When tetragonal scandium indium aluminum nitride (ScInAl₂N₄) (P4̄2m) is calculated with PET-OMAD-S+D3(BJ) (machine-learned potential), the B0 is 171 GPa. We ran MACE-MPA-0 (machine-learned potential) on TiPdNi2Ge4 (Pm) and found that its frequency of the lowest Γ-point optical mode (negative values denote imaginary frequencies) is 81.47 1/cm. We ran HSE on trigonal scandium aluminum nitride (Sc₂AlN₃) (P3̄m1) (uniaxially strained by +3% along [11̄00], zero transverse strain) and found that its calculated energy band gap is 1.42 eV. We ran WC on orthorhombic WGeSi (Amm2) and found that its density of states within about 0.4 eV of the Fermi energy is 0.206 states/eV per atom. We ran SevenNet-0 (machine-learned potential) on tetragonal barium tantalum hafnium oxide (Ba₃TaHf₂O₉) (P4/mmm) and found that its frequency of the lowest Γ-point optical mode (negative values denote imaginary frequencies) is 63.19 1/cm. We ran GGA-PBEsol on orthorhombic intermetallic FeNi₇ (Cmmm) (uniaxial strain ∥ [001]: -2.4%) and found that its cell volume per atom is 10.4 A^3/atom. We ran GGA-PBEsol on Mg4TlSb (R-3m) and found that its density of states within about 0.2 eV of the Fermi energy is 0.229 states/eV per atom. We ran GGA-PBE on CoAg3 (P-6m2) and found that its cell volume per atom is 16.2 A^3/atom. When monoclinic GeSi₃O₈ (C2) (uniaxial strain ∥ [010]: -1.5%) is calculated with PET-MAD-S 1.6 (machine-learned potential), the strain energy Es is 0.472 meV per atom and the uniaxial stress (tension positive) is -0.708 GPa. We ran GGA-PBEsol on pyrochlore Mn₂Y₂O₇ ((001) plane strained biaxially by -0.75%) and found that its electron effective mass m* is 0.78 mₑ. When hexagonal MoSSe (P6̄m2) is calculated with r2SCAN+rVV10, the calculated lowest direct bandgap is 0.990 eV. We ran GGA-PBE on hexagonal tantalum molybdenum chromium nitride (TaMo₂CrN₄) (P6̄m2) (remark: doubtful: it includes the strain energy of another functional's geometry) and found that its ΔHf is -0.54 eV per atom. When cubic intermetallic CoTi (Pm3̄m) is calculated with WC, the density of states within about 0.2 eV of the Fermi energy is 1.114 states/eV per atom, the mean Fermi speed is 3.261 10⁵ m/s, the DOS spin polarization near EF is 11.67 % and the max. atomic spin moment ms is 0.684 Bohr magnetons. When a 2D sheet of NiSBr (uniaxially strained by +1.5% along a shortest lattice vector) is calculated with DFT-LDA, the calculated energy band gap is 0.00 eV. We ran GGA-PBE on hexagonal HfN (hafnium(III) nitride) (P6₃/mmc) (uniaxial strain ∥ [0001]: -1.6%) (remark: doubtful) and found that its mean Fermi speed is 6.712 10⁵ m/s. When Cd2ZnCl6 (C2/m) is calculated with PBE+D3(BJ), the distance from cadmium to the closest atom in its first coordination shell is 2.630 Å and the maximum distance from Cd to its first-shell neighbors is 2.664 Å.